compound, system, theory, remark, out-of-plane electric field E_film (negative if opposed to the polarization P) [MV/cm]
"wurtzite Al0.67Sc0.33N (0001) film on a Pt(111) bottom contact and under a W(110) top contact, electrodes shorted", "8 cation planes thick, ordered alloy with zigzag chains of the rarer cation, fcc Pt and bcc W strained to fit the film, abrupt single-domain model, polarized away from the top interface", r2SCAN+rVV10, not checked against measurements; an electrode reconstructed, 6.9
short-circuited Ru(0001)/wurtzite Al0.67Sc0.33N(0001)/Ru(0001) capacitor, "10 cation layers thick, ordered alloy with zigzag minority-cation chains, hcp Ru strained to match the film, single domain, abrupt interfaces", TASK on r2SCAN+rVV10 geometries, not checked against measurements, 1.5
shorted capacitor of polar (Pca21) Hf0.5Zr0.5O2 (001) on Ti-ended TiN(111) and under Pd(111), "8 cation planes thick, ordered alloy, rock-salt TiN and fcc Pd strained to fit the film, abrupt single-domain model, polarization counted from cubic fluorite, polarized toward the top interface", r2SCAN+rVV10, not checked against measurements; the top electrode is strained by up to 5.4%, 12.6
(001)-oriented polar orthorhombic ZrO2 (space group Pca2_1) between short-circuited (110)-oriented molybdenum electrodes, "8 cation planes thick, bcc Mo strained to fit the film, abrupt single-domain model, polarization counted from cubic fluorite, with 1/2 O removed and 1/2 F added for each outermost cation at its top interface, polarized away from the top interface", RPBE on r2SCAN+rVV10 geometries, not checked against measurements, 0.2
(001)-oriented polar orthorhombic ZrO2 (space group Pca2_1) between short-circuited (111)-oriented gold electrodes, "8 cation layers thick, fcc Au strained to match the film, abrupt interfaces, single domain, polarization referenced to cubic fluorite", PBEsol on r2SCAN+rVV10 geometries, not checked against measurements; an electrode reconstructed, 1.0
"TiN/o-ZrO2/TiN stack in short circuit ((001)-oriented Pca2_1 film, Ti-terminated (111) electrodes)", "8 cation planes thick, rock-salt TiN strained to fit the film, abrupt single-domain model, polarization counted from cubic fluorite, with 1/2 O removed for each outermost cation at its top interface, polarized toward the top interface", TASK on r2SCAN+rVV10 geometries, "not checked against measurements; a band edge is near the Fermi level in r2SCAN+rVV10, so carriers may spill into the film", -5.2
a shorted capacitor of wurtzite Al0.67Sc0.33N (0001) between Pt(111) electrodes, "8 cation planes thick, ordered alloy with zigzag chains of the rarer cation, fcc Pt strained to fit the film, abrupt single-domain model, with Al in place of the metal of the electrode's first plane at its top interface, polarized away from the top interface", PBEsol on r2SCAN+rVV10 geometries, not checked against measurements; an electrode reconstructed, 0.3
"IrO2/o-Hf0.5Zr0.5O2/IrO2 stack in short circuit ((001)-oriented Pca2_1 film, O-terminated (100) electrodes)", "8 cation planes thick, ordered alloy, rutile IrO2 strained to fit the film, abrupt single-domain model, polarization counted from cubic fluorite, with 1/2 O added and 1/2 H added for each outermost cation at its top interface, polarized toward the top interface", r2SCAN+rVV10, not checked against measurements; sensitive to spin, 0.8
(001)-oriented polar orthorhombic Hf0.5Zr0.5O2 (space group Pca2_1) between short-circuited (110)-oriented molybdenum electrodes, "thickness 8 cation layers, ordered alloy, in-plane biaxial strain -1%, bcc-Mo strained to the film's lattice, single domain, abrupt interfaces, cubic fluorite as the polarization reference", LDA on r2SCAN+rVV10 geometries, not checked against measurements, 1.0
(001)-oriented polar orthorhombic Hf0.5Zr0.5O2 (space group Pca2_1) between short-circuited (0001)-oriented rhenium electrodes, "8 cation layers, ordered alloy, hcp Re strained to match the film, abrupt interfaces, single domain, polarization referenced to cubic fluorite", PBEsol on r2SCAN+rVV10 geometries, not checked against measurements; the electrode is strained by up to 5.5%, 4.9
(001)-oriented polar orthorhombic HfO2 (space group Pca2_1) between short-circuited (110)-oriented tungsten electrodes, "8 cation planes thick, bcc W strained to fit the film, abrupt single-domain model, polarization counted from cubic fluorite, with 1/2 N added for each outermost cation at its top interface, polarized toward the top interface", PBEsol on r2SCAN+rVV10 geometries, not checked against measurements, 1.1
(001)-oriented polar orthorhombic ZrO2 (space group Pca2_1) between short-circuited (0001)-oriented titanium electrodes, "8 cation monolayers, misfit taken up by straining the hcp Ti, atomically abrupt interfaces, no domain walls, polarization referred to the cubic fluorite structure", PBEsol on r2SCAN+rVV10 geometries, not checked against measurements; the film became distorted at an interface, -1.7